Simulation summary

Crystal  Symmetry  Case  Theory  Remark  Result
Ba4Mg4AsP3O2  Amm2  -4.5% biaxial strain in the (010) plane, other dimensions held  SevenNet-0+D3(BJ) (machine-learned potential)  -  energy relative to the unstrained cell 24.88 meV/atom; mean in-plane stress, positive in tension -4.698 GPa
CuSn3O4  #38  -  rVV10  -  volume 18.3 Å³ per atom
Mo4W2Nb  #12  under uniaxial strain of +1.6% in the [001] direction  DFT-PBEsol  -  density of states within about 0.2 eV of the Fermi level 0.497 states/eV per atom; uniaxial stress, positive in tension 4.521 GPa
Fe8Sn  I4/mmm  -  GAM  doubtful: it includes the strain energy of another functional's geometry  energy of formation 0.13 eV per atom